Calculated properties

At the LAK on r²SCAN geometries level, an O atom (bonded to 2 In and 1 Zn; 3.53 Å from the defect) at an O vacancy (charge 0; the missing O was bonded to 1 In, 1 Ga and 2 Zn; nearest metals Zn at 1.7 Å, Ga at 1.8 Å, Zn at 2.3 Å, In at 2.4 Å and Zn at 2.9 Å) in a-InGaZnO₄ cooled at a rate of 3 × 10¹² K/s (remark: such values missed their lab check; a learned potential made the glass) shows an electric quadrupole coupling constant C_Q of the O-17 nucleus of 3.70 MHz.